a free-standing (210) film of 8 cation layers cut from antipolar orthorhombic (Pbca) Hf0.5Zr0.5O2, indexed on a 10.0 × 5.2 × 5.1 Å cell, Hf and Zr in alternate planes, bare | r2SCAN+rVV10 (remark: not checked against measurements; the k-mesh can miss a band edge) | ionization energy (IE) on the side with the higher vacuum energy: 5.89 eV | lower of the two faces' vacuum levels minus the valence band edge energy: 5.79 eV | electron affinity of the surface with the higher vacuum level: 1.92 eV | lower-vacuum-level-side electron affinity: 1.81 eV | calculated bandgap energy (counting any surface states): 3.97 eV
S substituting for Si at the (211) twin boundary in C11b WSi2, substituting for Si 3.4 Å from the boundary plane, one solute atom per 0.85 nm² | r2SCAN (remark: not checked against measurements) | solute segregation energy, referenced to a substitutional site in bulk WSi2 (negative values favour segregation): -0.29 eV
decomposition of SiClF2* into SiClF* and F* over Si/Ti-terminated TiSi2(131) in the C54 phase (lattice constants ordered a < b < c) | optB88-vdW//rev-vdW-DF2 (remark: not checked against measurements) | energy change of the surface reaction, each species adsorbed on its own: -0.50 eV
oxygen transfer from adsorbed MoOI to the Si-terminated (10-11) surface of hexagonal MoSi2 to form adsorbed MoI | rev-vdW-DF2 (remark: this method missed its lab check) | E_TS − E_IS, with the adsorbed reactant as initial state: 0.49 eV